hybrid DFT (HSE06) predicts that missing O atom near the interface of amorphous Al2O3 with amorphous InGaZn4O7 (2.6 Å into the amorphous InGaZn4O7 from interface 2, at a site bonded to 3 In) (remark: one site in one model; this method missed its lab check) has a 115In isotropic hyperfine interaction at the main spin-bearing atom, charge state +1 of 1192.4 MHz.

hybrid DFT (HSE06) predicts that an O vacancy decorated with 2 H atoms close to the a-Al2O3/bixbyite-In2O3(001) interface (2.4 Å into the bixbyite In2O3 from interface 1) (remark: one site in one model; the passivant doesn't stay bonded at the defect; its depth differs with its charge; this method missed its lab check) has a 115In isotropic hyperfine interaction at the main spin-bearing atom, charge state +3 of 2006.4 MHz.

hybrid DFT (HSE06) predicts that missing O atom near the interface of amorphous HfO2 with amorphous In3GaZn2O8 (0.7 Å into the amorphous In3GaZn2O8 from interface 2, at a site bonded to 1 Hf + 3 In) (remark: one site in one model; this method missed its lab check) has a 115In isotropic hyperfine interaction at the main spin-bearing atom, charge state +1 of 6297.3 MHz.

hybrid DFT (HSE06) gives V_O–H complex near the a-Al2O3/a-In3GaZn2O8 interface (2.6 Å into the amorphous In3GaZn2O8 from interface 1) (remark: one site in one model; the passivant doesn't stay bonded at the defect; this method missed its lab check) a 115In isotropic hyperfine interaction at the main spin-bearing atom, charge state +2 of 6542.2 MHz.

hybrid DFT (HSE06) predicts that an O vacancy near the interface of amorphous SiO2 on amorphous InGaZnO4 (model 2) (0.5 Å into the amorphous InGaZnO4 from interface 1, at a site bonded to 1 In + 1 Si + 1 Zn) (remark: one site in one model; this method missed its lab check) has a 115In isotropic hyperfine interaction at the main spin-bearing atom, charge state +1 of 4678.3 MHz.

hybrid DFT (HSE06) gives near-interfacial V_O defect containing 2 added H atoms, a-HfO2 on a-InGaZn4O7 (0.9 Å into the amorphous InGaZn4O7 from interface 2) (remark: one site in one model; this method missed its lab check) a 115In isotropic hyperfine interaction at the main spin-bearing atom, charge state +1 of 3305.3 MHz.

hybrid DFT (HSE06) gives missing O atom near the interface of amorphous Al2O3 with amorphous InGaZnO4 (2.0 Å into the amorphous Al2O3 from interface 1, at a site bonded to 2 Al + 1 In) (remark: one site in one model; this method missed its lab check) a 115In isotropic hyperfine interaction at the main spin-bearing atom, charge state +1 of 3058.8 MHz.